Compound  Space group  Theory  Remark  ΔE$_f$ [eV/atom]
Sn2GeTe3Se  Cm  r2SCAN  -  -0.17
Co$_2$NiAg  P4mm, tetragonal  GAM  doubtful: it includes the strain energy of another functional's geometry  0.27
BaTa2Se6  C2/m  r2SCAN  -  -1.08
Al$_2$GeTe  I$\bar{4}$2d, tetragonal  HSE06  -  -0.28